Simulation summary

[PET-MAD-S 1.6 (machine-learned potential)] CGeSi8 (R3m, no. 160) (remark: without LO-TO splitting): highest Γ-point phonon frequency = 759 cm⁻¹
[DFT-HSE06] FeIr2Rh (Pmm2, no. 25) (remark: not the ground state): density of states within about 0.2 eV of the Fermi energy = 0.574 states/eV per atom, spin polarization near EF = 8.74 %, maximum site-projected spin moment = 3.528 μ_B
[DFT-PBEsol] PtAgF4 (Fmmm), Hg substituting for Ag, 1 in 4: substitutional energy = -0.59 eV
[DFT-PBEsol] CSnY2 (P63/mmc, no. 194): formation enthalpy = -0.61 eV atom⁻¹
[r2SCAN+SOC] Pd2Sn3(0001) (P63/mmc, no. 194), 6.5 Å thick layer (remark: doubtful): vacuum work function = 3.97 eV
[DFT-r2SCAN] AsPb3Zr5 (P63/mcm, no. 193), neutral vacant Zr site (Vac_Zr) (8-fold site), 36-atom supercell: mean outward relaxation of the nearest neighbours around the defect = -0.075 Å, largest displacement magnitude among host-lattice atoms = 0.082 Å
[SOGGA11] eta-Cu2OTi4: density of states within about 0.4 eV of the Fermi energy = 0.988 states/eV per atom, maximum site-projected spin moment = 0.000 μ_B
[DFT-PBEsol] Pt5Pu (Cm, no. 8), Fe substituting for Pt (Fe_Pt) (site 3 of 3), 1-in-30 replacement: substitutional energy = 0.01 eV